DFT results

At the r2SCAN level, BaAu₂Zn₂ [I4/mmm] shows a wavelength (dip in reflectance) of 500 nm and a reflectance (dip in reflectance) of 61 %.
According to r2SCAN, Pr₃Al₄Si₆ [P-3m1] has a wavelength (dip in reflectance) of 530 nm and a reflectance (dip in reflectance) of 46 %.
At the r2SCAN level, CaZn₂ [Fd-3m] shows a wavelength (dip in reflectance) of 550 nm and a reflectance (dip in reflectance) of 68 %.
At the r2SCAN level, Mg₂Ag₉In [P4/mmm] shows a wavelength (dip in reflectance) of 460 nm and a reflectance (dip in reflectance) of 59 %.
According to r2SCAN, La₂Pd₄AuP₃ [P-4m2] has a wavelength (dip in reflectance) of 610 nm and a reflectance (dip in reflectance) of 41 %.
At the r2SCAN level, Ca5AuGa4 [P4/mmm] shows a wavelength (dip in reflectance) of 460 nm and a reflectance (dip in reflectance) of 47 %.
According to r2SCAN, Hf₂ZnAl₅ [Pbam] has a wavelength (dip in reflectance) of 670 nm and a reflectance (dip in reflectance) of 43 %.
At the r2SCAN level, Ba₂MgGa₄Sn₃ [P-4m2] shows a wavelength (dip in reflectance) of 610 nm and a reflectance (dip in reflectance) of 57 %.
According to r2SCAN, D019 Mn3Ga [P63/mmc] has a wavelength (dip in reflectance) of 480 nm and a reflectance (dip in reflectance) of 43 %.
According to r2SCAN+rVV10, TlAg₃MnSe₄ [P-43m] has a wavelength (dip in reflectance) of 540 nm and a reflectance (dip in reflectance) of 14 %.
According to r2SCAN, YPt₂Si₂ [P4/nmm] has a wavelength (dip in reflectance) of 460 nm and a reflectance (dip in reflectance) of 35 %.
According to r2SCAN, Cu₃Se₂ [R3m] has a wavelength (dip in reflectance) of 700 nm and a reflectance (dip in reflectance) of 6 %.
At the r2SCAN level, Ca₂Ag₂Sn [P4/mbm] shows a wavelength (dip in reflectance) of 480 nm and a reflectance (dip in reflectance) of 52 %.
According to r2SCAN, SrIn₃ [Pmmn] has a wavelength (dip in reflectance) of 600 nm and a reflectance (dip in reflectance) of 63 %.
At the r2SCAN level, Y2Ni3IrP4 [P-4m2] shows a wavelength (dip in reflectance) of 670 nm and a reflectance (dip in reflectance) of 46 %.
At the r2SCAN level, Fe₆CoRh [Cmmm] shows a wavelength (dip in reflectance) of 420 nm and a reflectance (dip in reflectance) of 52 %.